DFT results

We ran DD-RSH-CAM on an Ag_{Ta} center in orthorhombic Ta₃N₅ (occupying 8f with 6 N neighbours at an average 2.09 Å) (remark: a charge may not be stable; a further charge may be stable) and found that its highest stable charge is 4 e.
When a P_{Mg} center in ordered Mg₀.₂₅Zn₀.₇₅Se (P4̄3m) (ordered alloy) is calculated with hybrid DFT (HSE06) (remark: a further charge may be stable), the highest stable charge is 3 e and the lowest stable charge is -1 e.
When a Be_{Bi} center in BiSbTe₃ (P2/m) (ordered alloy) is calculated with hybrid DFT (HSE06) (remark: this method missed its lab check), the highest stable charge is 0.00 e and the lowest stable charge is -1 e.
When a Ba_{Zr} center in ordered Hf₀.₅Zr₀.₅O₂ (P1̄) (ordered alloy) is calculated with r2SCAN with HSE06 band edges, the highest stable charge is 4 e and the lowest stable charge is -2 e.
We ran hybrid DFT (HSE06) on a Cᵢ center in ordered AlSb₀.₇₅As₀.₂₅ (P4̄3m) (ordered alloy) (remark: a lower state may be missing; this method missed its lab check) and found that its highest stable charge is 1 e and its lowest stable charge is -2 e.